Simulation summary

| compound | symmetry | theory | remark | highest zone-center phonon frequency [cm⁻¹] |
|---|---|---|---|---|
| cubic AgRh | Pm-3m | DFT-HSE06 | without LO-TO splitting | 201 |